Simulation summary

Within PBEsol, ordered Ga0.8Al0.2P [#82] is found to have a hole effective mass (harmonic mean over directions) of 0.236 m₀, a Voigt–Reuss–Hill shear modulus of 51.34 GPa, a Hill-averaged Young's modulus of 128.3 GPa, an elastic stiffness constant C11 of 143.7 GPa and an elastic stiffness constant C12 of 50.86 GPa.

Within r2SCAN, BiCsKScTe4 [#10] is found to have a hole effective mass (harmonic mean over directions) of 0.787 m₀, a highest Γ-point phonon frequency of the simulation cell of 203.7 1/cm and a mixing enthalpy with respect to P2/m K2ScBiTe4 and P2/m Cs2ScBiTe4 of 2.944 meV/atom.

AlGa2InP4 [#115] was studied in optB86b-vdW, where its atomic volume equals 21.8 Å³ per atom.

Al2B3N5 [#160] (-2.25% biaxial strain in the (0001) plane) was studied in PBEsol, where its lowest zone-center optical phonon frequency (negative if imaginary) equals 125.0 1/cm, its lattice thermal conductivity (κxx + κyy + κzz)/3 at 300 K equals 127.9 W/(m K), its κL perpendicular to c at 300 K equals 166.2 W/(m K) and its average lattice thermal conductivity of the isotopically pure crystal at 300 K equals 136.3 W/(m K).

Within revTPSS, ordered Mg0.875Zn0.125O [#47] (remark: doubtful: it includes the strain energy of another functional's geometry) is found to have a ΔEf of -2.62 eV per atom.

Within r2SCAN, AsKNa2S4 [#121] is found to have a conduction-band effective mass of 0.76 m₀.

LaO6PtSb [#149] (-0.8% biaxial strain in the (0001) plane) was studied in r2SCAN+D3(BJ)-ATM, where its calculated smallest direct gap equals 2.970 eV.

NbPt [#129] was studied in r2SCAN, where its phonon resistivity ρph perpendicular to c at T = 300 K equals 12.82 μΩ·cm, its phonon resistivity ρph parallel to c at T = 300 K equals 23.89 μΩ·cm, its e-ph coupling constant equals 0.420 and its conduction-electron mean free path at 300 K equals 7.768 nm.

Cd2Pt [#225] was studied in HSE06, where its lowest zone-center optical phonon frequency (negative if imaginary) equals 119.4 1/cm.

BiSbSe6Y2 [#6] (on the lattice of Y2BiSbS6) was studied in r2SCAN, where its lowest zone-center optical phonon frequency (negative if imaginary) equals 52.89 1/cm.

Within vdW-DF-cx, ordered MgSe0.5Te0.5 [#160] (-3.6% biaxial strain in the (0001) plane, other dimensions held) is found to have a ΔE vs. the undeformed cell of 24.67 meV/atom and an avg. in-plane stress (+ = tension) of -3.847 GPa.

Ca2Ru [Fm-3m] was studied in LDA, where its ΔEf equals 0.43 eV per atom.

MgHgZn2Te4 [P-4m2] was studied in PET-OMAD-S+D3(BJ) (machine-learned potential), where its atomic volume equals 29.7 Å³ per atom.

Within optB88-vdW, HgGaBr4 [P-1] is found to have an atomic volume of 31.8 Å³ per atom.

Cu2PtTi [#139] was studied in OFR2, where its atomic volume equals 13.3 Å³ per atom.

AgPd2Zn [#225] (at 8 GPa) was studied in HSE06 (remark: without LO-TO splitting), where its highest Γ-point phonon frequency equals 215 1/cm.

TiIr2Ga [Fm-3m] was studied in PET-OMat-S (machine-learned potential), where its lowest zone-center optical phonon frequency (negative if imaginary) equals 83.73 1/cm.

SeTeV [#10] was studied in r2SCAN+D3(BJ) (remark: doubtful: the cell and its end members may not have kept one structure), where its mixing enthalpy with respect to P-3m1 VTe2 and P-3m1 VSe2 equals 1.436 meV/atom.

Ir5Ni [#123] (-2% biaxial strain in the (110) plane) was studied in SevenNet-0 (machine-learned potential), where its ΔE vs. the undeformed cell equals 8.345 meV/atom and its avg. in-plane stress (+ = tension) equals -5.012 GPa.

NiC2N2SeS [Cm] was studied in N12-SX, where its magnetic moment per atom equals 0.29 μB/atom.

Nb2W3Zr [#123] was studied in TPSS, where its DOS near EF (about ±0.2 eV) equals 1.001 states/eV per atom.

Cs2H4Pd [#136] (+3.6% uniaxial strain along [001]) was studied in r2SCAN, where its avg. transverse strain εT equals -0.952 %.

As2HfSn2Zr [#99] was studied in SevenNet-l3i5 (machine-learned potential), where its Voigt–Reuss–Hill shear modulus equals 28.68 GPa, its Hill-averaged Young's modulus equals 79.24 GPa, its elastic stiffness constant C11 equals 155.6 GPa, its elastic stiffness constant C12 equals 108.7 GPa, its elastic stiffness constant C13 equals 80.99 GPa and its elastic stiffness constant C33 equals 152.4 GPa.

FeHO2 [#1] was studied in LDA, where its magnetic moment per atom equals 0.00 μB/atom.